DFT results

When YVO4 (yttrium orthovanadate) [I41/amd, no. 141] (temperature: 600) is calculated with HSE06 hybrid DFT, the lattice thermal conductivity along c at 600 K by the Boltzmann equation in HSE06 is 5.73 W/(m K).